Calculated properties

According to TASK on r2SCAN+rVV10 geometries, Zr-doped 2H-MoS2 (P63/mmc) with 2% of Mo sites substituted (3.7×10²⁰ cm⁻³) (bulk layered material, ordered neutral dopants, lattice constants fixed at pristine r2SCAN+rVV10 values, SOC neglected) (remark: not checked against measurements; its carriers just fill a band of the ordered array, and might be free in a random alloy) has a calculated gap between occupied and unoccupied bands of the doped supercell at the sampled k-points of 0.195 eV.